Simulation summary

Mn6Co6BP5 (Pm) by DFT (r2SCAN) → net magnetization 1.14 μ_B/atom